First-principles data

| formula | space group | system | functional | remark | result |
|---|---|---|---|---|---|
| silanol-terminated SiO2 (α-cristobalite, (101) face) with 4.9 single ≡Si–OH sites per nm² | - | surface O atom (bonded to H and Si, and to Hf of the adsorbate; level with the adsorbate-free surface's top heavy atom) beside the adsorbed product of the step O-Hf(NEtMe)3* + H2 → O-HfH(NEtMe)2* + HNEtMe (earlier: Hf(NEtMe)4 binds at O-H and loses NEtMe as HNEtMe), coverage 0.61 per nm² | r²SCAN ΔSCF on r²SCAN+rVV10 geometries | its lab check passed, but had no case like this; the product may have lower forms | EB(O 1s) (adsorbate-free surface E_vac = 0, calibrated to one experimental line) 538.95 eV; XPS chemical shift of O 1s from the substrate component 0.98 eV; ΔBE_initial(O 1s) vs. substrate peak 0.82 eV; O 1s XPS shift due to final-state effects, measured from the substrate's own peak 0.16 eV |
| a-InGaZnO4 (cooling rate 270 K/ps) | - | O atom (bonded to 1 In, 1 Ga and 2 Zn at 1.95 to 2.37 Å), defect-free, quenched sample 4 | r2SCAN | such values missed their lab check; a learned potential made the glass | ¹⁷O quadrupolar coupling constant C_Q -2.68 MHz; electric-field-gradient (EFG) asymmetry η 0.86 |
| Nb2O5 (amorphous) | - | reaction Nb-O + H2O → Nb-OH + H-O of one molecule with one Nb-O bond, at one 1.86 Å bond picked for a low transition state and for a low product, with the attacked Nb bonded to 5 O, and the leaving O to 2 Nb at an angle of 110° to the bond | transition-state theory on r²SCAN+rVV10 | not checked against measurements; a learned potential made the glass; other bonds change too; may be several orders of magnitude too high; the search is unsure in glasses with a metal; the attacked bond doesn't fully break; counted from a lower form of the glass; no tunnelling or back reaction | log10(r/s⁻¹) for the per-bond rate r at 25 °C and an equilibrium gas pressure of 1 bar 2.3 |
| unmodified HfO2(-111) in the monoclinic phase | - | ordered monolayer of the carboxylic acid C13H26O2 (R-COOH → RCOO* + H*, R = dodecyl, H* on a surface anion), 2.29 molecules per nm², 1 per cell | r²SCAN+rVV10 on rev-vdW-DF2 geometries | not checked against measurements | SAM formation energy per molecule vs the unfunctionalized surface and gas-phase precursor (negative if exothermic) -3.71 eV |
| 4H-carborundum | - | O_i-C_i pair, 4H polytype, charge -1, spin 1/2, about Cs symmetry, nucleus: Si with 4 C at 1.82 to 1.93 Å and 1 O at 1.93 Å, 1.82 Å from the atom with the most spin | HSE06 | the isotropic part lacks core polarization | weakest principal silicon-29 hyperfine coupling 31.7 MHz; intermediate-magnitude principal value of the ²⁹Si hyperfine tensor 32.0 MHz; largest-magnitude principal value of the ²⁹Si hyperfine tensor 33.7 MHz |
| c-elemental silicon | - | V_Si-Ga_Si pair, charge -1, spin 1, about C3v symmetry, nucleus: Si with 3 Si at 2.37 Å, with the most spin, mean of 3 alike | DD-PBE0 on HSE06 geometries | the isotropic part lacks core polarization | isotropic ²⁹Si hyperfine parameter A_iso -208 MHz; axial spin-dipolar term b of the ²⁹Si A-tensor (A∥ = a_iso + 2b) -17.5 MHz |
| HfSiO4 (amorphous) | - | one Kr atom, at one cell's bottleneck, in a ring of 4 Hf, 2 Si and 6 O atoms, centred 2.04 Å from the nearest atom of the undisturbed glass, closest contact Kr to O 2.67 Å, at the transition state | r²SCAN+rVV10 | a learned potential made the glass; the top is approximate, as no saddle converged | highest harmonic normal-mode frequency of the gas species with the glass network fixed 210 1/cm; 2nd highest harmonic frequency from the guest-only partial Hessian 120 1/cm |
| ClF3 on bare tetragonal rutile TiO2(110) | - | coverage 0.87 per nm², intact | rev-vdW-DF2//r²SCAN+rVV10 | not checked against measurements; depends on the slab's thickness; at best metastable, as a reacted form is lower in r2SCAN+rVV10 | adsorption energy, negative when adsorption is favourable -0.76 eV |
| reaction Ru(dmbd)* + O* → Ru(CH3C(CH)C(CH2)CH3)* + OH* on Ru(0001) | - | dmbd: 2,3-dimethylbutadiene | harmonic transition-state theory on r²SCAN+rVV10//rev-vdW-DF2 | the same calculation in rev-vdW-DF2 missed its lab check on barriers | log10 k_fwd (s⁻¹ per site, unit coverages) at 200 °C -4.8; log10 k_fwd (s⁻¹ per site, unit coverages) at 300 °C -1.7; log10 k_fwd (s⁻¹ per site, unit coverages) at 400 °C 0.5; log₁₀(k_−1/s⁻¹), reverse step, per site with θ = 1 for each reacting adsorbate, T = 300 °C 2.5 |
| NiAl | Pm-3m | Pt migration by the vacancy mechanism, on Ni's site, paired with a vacancy of Ni | r2SCAN | not checked against measurements | solute–vacancy binding energy (positive = attractive) 0.13 eV |
| bare W(110) | - | Mo(C6H6)2 adsorbed on a full inhibitor layer of acetylacetone (enol) (bound by Hacac → C5H7O2* + ½ H2; 2.7 per nm²), 1.48 nm² cell | r²SCAN+rVV10 | not checked against measurements; a structure isn't fully relaxed | adsorption energy for molecular (undissociated) adsorption, negative if favorable -0.66 eV |
| clean (110) surface of molybdenum | - | reaction MoCl5 → MoCl4* + Cl* at a full inhibitor layer of butanoic acid (bound by nPrCOOH → C4H7O* + O* + ½ H2; 3.9 per nm²), 1.54 nm² cell, gas at 10 Pa | transition-state theory on rev-vdW-DF2//r²SCAN+rVV10 | not checked against measurements; from a constrained structure, not a true saddle; the adsorbed precursor is ionized, so this holds only at about one per cell; the inhibitors move aside, over an unknown barrier; the top may be a constrained point on the way into the layer; with estimated vibrations | Arrhenius activation energy of the reaction from the adsorbed state at 400 °C 0.30 eV; log10 of the surface reaction rate constant relative to the adsorbed state, k in s⁻¹, T = 400 °C 10.1; log10 of the site-normalised forward rate (s⁻¹) at 400 °C, reverse step neglected 3.6 |
| splitting of surface-bound TaI into adsorbed tantalum and iodine atoms on Al-terminated Al3Ta(110) | - | - | rev-vdW-DF2 | this method missed its lab check | barrier height from the adsorbed reactant to the transition state 0.85 eV |
| Si-Br hydrolysis (aq., H3PO4-assisted, Si(SiH3)3-Br cluster for post-halogen-etch Si) | - | 3 further explicit waters, etchant at 1 mol/L, associative path | PBE0-D3(BJ)/SMD//B3LYP-D4 | this method missed its lab check | relative Gibbs energy of the pre-reactive complex (25 °C, separated reactants as zero) 23.3 kJ mol⁻¹; free energy of the adduct intermediate relative to the isolated reactants at 25 °C 27.9 kJ mol⁻¹; ΔG(separated reactants → TS2) for Si–Br bond cleavage with 2 transfers of H at 25 °C 28.3 kJ mol⁻¹; ΔGPC relative to isolated reactants (T = 25 °C) 8.5 kJ mol⁻¹ |
| two-atom system of uncharged W and Pb in free space | - | lowest electronic state found, relative to the separate atoms | scalar-relativistic LDA | not checked against measurements; lacks spin-orbit coupling, which matters here | interatomic potential energy U(r) at r = 1.2 Å 143.0 eV; interatomic potential energy U(r) at r = 1.3 Å 93.78 eV; interatomic potential energy U(r) at r = 1.4 Å 61.46 eV; interatomic potential energy U(r) at r = 1.5 Å 39.63 eV; interatomic potential energy U(r) at r = 1.6 Å 25.15 eV; interatomic potential energy U(r) at r = 1.8 Å 9.151 eV |